DFT results

1. CsRbTeF₆ (P3), +1% equibiaxial strain in (0001), other strain components zero: LDA energy relative to the unstrained cell 0.878 meV/atom, mean in-plane stress, positive in tension 0.717 GPa
2. ordered Ge₀.₇₅Si₀.₂₅C (Pm): GFN1-xTB (tight binding) (remark: doubtful: it relaxed to a cell whose proportions differ from the given one's by over 8%) density of states within about 0.2 eV of the Fermi level 0.227 states/eV per atom
3. hafnium germanate (HfGeO₄) (Cmmm), under biaxial strain of +3% in the (001) plane: HSE06 calculated smallest direct gap 3.261 eV
4. scandium indium yttrium nitride (Sc₂InYN₄) (Cm): PET-OMat-S (machine-learned potential) bulk modulus 167 GPa
5. ordered Ra₂SrSe₁.₅S₁.₅ (C2): LMBJ (remark: doubtful) hole mass (harmonic mean over directions) 0.826 m_e
6. Fe2AsPTe2 (P-1): N12 (remark: doubtful) hole mass (harmonic mean over directions) 1.442 m_e
7. ZnTlAlS4 (I-4): PBEsol elastic constant C33 55.98 GPa, elastic constant C44 25.56 GPa, Poisson's ratio (Hill average) 0.271, longitudinal speed of sound in a polycrystal 3.874 km/s, transverse speed of sound in a polycrystal 2.170 km/s, elastic Debye temperature 256.1 K
8. TiAgZnIn (Cmm2): PBEsol lattice constant a 4.198 Å, lattice constant b 4.211 Å, lattice constant c 7.638 Å, density 8.262 g/cm³, mean distance to the nearest neighbour 2.772 Å, mean distance from Ti to its 12 nearest neighbours 2.889 Å
9. silver scandium tin sulfide (AgScSnS₄) (Imma): LDA volume 21.1 Å³ per atom
10. niobium vanadium nitride (NbV₅N₃) (Cm): PBEsol formation energy -1.08 eV per atom
11. Nb-Cr-Re compound Nb₁₀CrRe (I4/mmm): r2SCAN+rVV10 volume 17.0 Å³ per atom
12. Sr-Pd-Zn-Ga compound SrPdZnGa (R3m): PBEsol resistivity times mean free path, ρλ (mean over directions) 15.82 10⁻¹⁶ Ω m², resistivity times mean free path, ρλ (in the basal plane) 12.96 10⁻¹⁶ Ω m², resistivity times mean free path, ρλ (along c) 28.26 10⁻¹⁶ Ω m², Poisson's ratio (Hill average) 0.329, longitudinal speed of sound in a polycrystal 3.799 km/s, transverse speed of sound in a polycrystal 1.918 km/s
13. GaAl₂P₂As (I-4m2), under biaxial strain of +4.5% in the (001) plane: GFN1-xTB (tight binding) volume 22.6 Å³ per atom
14. W-Rh compound W₃Rh (Fm-3m): r2SCAN density 17.53 g/cm³, mean distance to the nearest neighbour 2.721 Å, lattice constant a 6.283 Å, mean distance from the W site to its 8 nearest neighbours 2.721 Å
15. Y₂PdPtAu₂Ag₂ (C222): HISS calculated band gap 0.00 eV
16. Rb2AlF6 (P-3m1), on the lattice of K2AlF6: HSE06 calculated band gap 0.00 eV